First-principles data

formula & symmetry & case & method & remark & relative change in shear-plane spacing at 36.8% shear strain [%] & relative change in shear-plane spacing at 38.5% shear strain [%] \\
\hline
IrO2 & P42/mnm & rutile-type structure, in shear on (001) along [010], other stresses relaxed & r²SCAN & run without spin, though a magnetic state lies lower at the highest stress & -2.7 & -3.9 \\